LAK on r2SCAN geometries predicts that 4H-SiC (space group P6₃mc) in which Ti replaces 6.25% of the C atoms (3.0×10²¹ cm⁻³) (periodically repeated neutral dopants, k site coordinated by 4 Si, r2SCAN lattice constants of the pristine host, site symmetry m, no SOC) (remark: not checked against measurements; the structure may be peculiar to so small a cell) has a calculated mean energy of the lowest Ti d level in the gap (above the valence band edge) of 0.930 eV, a calculated bottom of the lowest Ti d level in the gap (above the valence band edge) of 0.54 eV, a calculated top of the lowest Ti d level in the gap (above the valence band edge) of 1.22 eV, a filling of the lowest Ti d level in the gap of 100 % and a share on Ti of the lowest Ti d level in the gap of 36 %.